Simulation summary

Crystal	Space group	Case	Functional	Result
MgSiO3 post-perovskite	Cmcm	Ir substituting for Mg, 1 in 6	HSE06 hybrid DFT	lattice parameter a 2.669 angstrom; lattice parameter b 9.337 angstrom; lattice constant c 6.773 angstrom; average of the 8 shortest interatomic distances from the doping site 2.307 angstrom; relative change in mean atomic volume 4.253 %
CrHfAs2	P-3m1	-	r2SCAN meta-GGA	lattice parameter a 3.708 angstrom; lattice constant c 6.211 angstrom